Calculated properties

GGA-PBEsol gives a neutral oxygen vacancy defect (v_{O}) (site 2 of 8) in monoclinic Mg₂GaAl₃O₈ (space group Cm) (28-atom host supercell) a mean outward shift of the defect site's first shell of neighbours of -0.088 Å and a largest shift of a host atom of 0.945 Å. r²SCAN predicts that neutral antisite selenium on the lead sublattice (Se_{Pb}) (next to 3 S and 3 Se) in trigonal Pb₃SSeTe (space group P3m1) (24-atom host supercell) has a mean outward shift of the defect site's first shell of neighbours of 0.056 Å and a largest shift of a host atom of 0.186 Å. GGA-PBEsol predicts that a neutral tellurium vacancy defect (v_{Te}) (next to 4 Zn) in orthorhombic CdHg₂Zn₂Te₅ (space group Imm2) (30-atom host supercell) has a mean outward shift of the defect site's first shell of neighbours of -0.065 Å and a largest shift of a host atom of 1.576 Å. GGA-PBE gives neutral antisite silicon on the nickel sublattice (Si_{Ni}) in tetragonal CoNiSi₄ (space group P4/mmm) (24-atom host supercell) a mean outward shift of the defect site's first shell of neighbours of 0.093 Å and a largest shift of a host atom of 0.093 Å. r²SCAN gives neutral antisite indium on the copper sublattice (In_{Cu}) (site 2 of 4) in monoclinic InCu₇O₄ (space group C2/m) (36-atom host supercell) a mean outward shift of the defect site's first shell of neighbours of 0.761 Å and a largest shift of a host atom of 1.646 Å. GGA-PBEsol gives a neutral aluminum vacancy defect (v_{Al}) in rhombohedral Sc₂InAlN₄ (space group R-3m) (32-atom host supercell) a mean outward shift of the defect site's first shell of neighbours of 0.128 Å and a largest shift of a host atom of 0.131 Å. GGA-PBE predicts that a neutral gallium vacancy defect (v_{Ga}) (site 3 of 6) in monoclinic Ga₃AlN₄ (space group Cm) (32-atom host supercell) has a mean outward shift of the defect site's first shell of neighbours of 0.199 Å and a largest shift of a host atom of 0.216 Å. GGA-PBE predicts that a neutral aluminum vacancy defect (v_{Al}) (site 3 of 3) in rhombohedral CrAl₃O₆ (space group R3) (40-atom host supercell) has a mean outward shift of the defect site's first shell of neighbours of 0.177 Å and a largest shift of a host atom of 0.202 Å. GGA-PBE predicts that neutral antisite nickel on the arsenic sublattice (Ni_{As}) in cubic NiAsSe (space group P2₁3) (24-atom host supercell) has a mean outward shift of the defect site's first shell of neighbours of -0.003 Å and a largest shift of a host atom of 0.242 Å. PBE+D3(BJ) predicts that a neutral sulfur vacancy defect (Va_{S}) (site 4 of 4) in orthorhombic W₃VS₈ (space group Pmm2) (24-atom host supercell) has a mean outward shift of the defect site's first shell of neighbours of -0.035 Å and a largest shift of a host atom of 0.055 Å. GGA-PBEsol predicts that a neutral Sn-on-S antisite in Ta3SnS6 (space group P63/mcm) (40-atom cell) has a mean outward shift of the defect site's first shell of neighbours of 0.074 Å and a largest shift of a host atom of 0.303 Å. GGA-PBEsol gives neutral antisite phosphorus on the aluminum sublattice (P_{Al}) in tetragonal GaAlP₂ (space group P-4m2) (32-atom host supercell) a mean outward shift of the defect site's first shell of neighbours of 0.035 Å and a largest shift of a host atom of 0.035 Å.